Computed values

crystal & space group & case & theory & N(E) within ~0.2 eV of EF [states/eV per atom] \\
\hline
Hf2TiMoN4 & P2/m & - & r2SCAN+SOC & 0.290 \\
Ga3AsSb2 & P3m1 & - & optB86b-vdW & 0.040 \\
LuScIn & P4/nmm & constrained to the LaScIn lattice & HSE06 & 1.056 \\
Ir2CuZn3 & Cmmm & - & LDA & 0.196 \\